Calculated properties

* m-hafnium oxide, F-N pair (F_i–N_O): PBE0 (remark: N_O–F_i(0) can rearrange into a lower defect; N_O–F_i can rearrange into a lower defect) transition level above valence band (0/-2) 2.85 eV
* ErAgPb (P-62m), (0001) surface, ending in Ag3Pb2 over Er3Pb and, on the other side, ending in Er3Pb over Ag3Pb2: DFT-r2SCAN mean surface energy 1.23 J/m², mean tensile surface stress averaged over directions 1.5 N/m